DFT results

According to an independent-particle absorption spectrum (r2SCAN, shifted to HSE06's gap), InGaSe2 in R3m (gap: HSE06, wavelength: 821, thickness: 500) (remark: on HSE06's gap) has an absorption coefficient at 821 nm of 0.79 per μm and a limiting solar efficiency of a film 500 nm thick of 25.3 %.